With GGA-PBEsol, we obtain for Cd3PbSTe3 [P3m1] an E_form of -0.33 eV/atom.

Calculations on CaZn2Al2 [P4/nmm] with r²SCAN yield an E_form of -0.30 eV/atom.

Calculations on LiYAuAl [F-43m] with r²SCAN yield an E_form of -0.69 eV/atom.

Calculations on Y2IrCuC [P4/mmm] with MS0 yield an E_form of -0.45 eV/atom.

With rVV10, we obtain for SnBi4O7 [P-3m1] an E_form of -1.12 eV/atom.

With optB86b-vdW, we obtain for ordered In0.4Ga0.6As0.8Sb0.2 [Cm] (remark: doubtful: it includes the strain energy of another functional's geometry) an E_form of -0.21 eV/atom.

With PET-MAD-S 1.6 (machine-learned potential), we obtain for Zn3Cu [P6_3/mmc] an E_form of -0.10 eV/atom. In experiments on Zn3Cu (phase not stated), the formation enthalpy is -33.5 kJ/mol (298 K).

Calculations on Nb4InC2O [P-6m2] with SevenNet-l3i5 (machine-learned potential) yield an E_form of -0.74 eV/atom.

With r2SCAN+SOC, we obtain for Rh2Al2Sn [P-3m1] an E_form of -0.68 eV/atom.

Calculations on Fe3CoNi [Cmcm] with HSE (remark: doubtful: it relaxed to a cell whose proportions differ from the given one's by over 8%) yield an E_form of -0.16 eV/atom.

With PET-OMAD-S (machine-learned potential), we obtain for W3Mo5 [C2] an E_form of 0.00 eV/atom.

With GGA-PBEsol, we obtain for InGa2SbAs2 [Cm] an E_form of -0.20 eV/atom.

With DFT-LDA, we obtain for Sb3Te2 [R-3m] an E_form of -0.05 eV/atom.

With r2SCAN+D3(BJ)-ATM, we obtain for K2Li2SnTe4 [Fmm2] (remark: doubtful: it includes the strain energy of another functional's geometry) an E_form of -0.96 eV/atom.

Calculations on MgScPdCu [F-43m] with revTPSS yield an E_form of -0.45 eV/atom.

With GGA-PBEsol, we obtain for YInOSe2 [P4/nmm] an E_form of -1.80 eV/atom.

With r2SCAN+rVV10, we obtain for ordered Ba0.5Ca0.5Au2Si2 [Cmmm] (remark: doubtful: it includes the strain energy of another functional's geometry) an E_form of -0.49 eV/atom.

Calculations on Ca2AuBi [Fm-3m] with MS2 yield an E_form of -0.80 eV/atom.

Calculations on Sc4HfAg [P4/mmm] with r²SCAN yield an E_form of -0.04 eV/atom.

With GGA-PBEsol, we obtain for ordered In1.5Ga0.5BAs3 [P3m1] an E_form of 0.12 eV/atom.

With r²SCAN, we obtain for TaIrRhIn [I-4m2] an E_form of -0.51 eV/atom.

With r2SCAN+SOC, we obtain for Na3ZnF6 [R3] an E_form of -2.55 eV/atom.

Calculations on CoPt2NiSi2 [R3m] with HSE yield an E_form of -0.49 eV/atom.

Calculations on MgCaPt2Al2 [P-3m1] with DFT-LDA yield an E_form of -0.90 eV/atom.

Calculations on LaHCl2 [R3m] with optB88-vdW yield an E_form of -2.06 eV/atom.

With MS0, we obtain for Sr3MgO [Pm-3m] an E_form of -1.10 eV/atom.

Calculations on V6SnSb [Pm-3] with WC (remark: doubtful: it includes the strain energy of another functional's geometry) yield an E_form of -0.14 eV/atom.

With SevenNet-0 (machine-learned potential), we obtain for Mg2CdTe3 [Cc] an E_form of -0.77 eV/atom.

With r²SCAN, we obtain for MgCd2Te3 [Pm] an E_form of -0.73 eV/atom.

Calculations on Ta3GeC [Cmcm] with HSE yield an E_form of -0.64 eV/atom.

With SOGGA11, we obtain for Ba6STeSe4 [C2/m] (remark: doubtful: it includes the strain energy of another functional's geometry) an E_form of -1.93 eV/atom.

Calculations on CsMgH2F [P4/mmm] with r²SCAN yield an E_form of -1.32 eV/atom.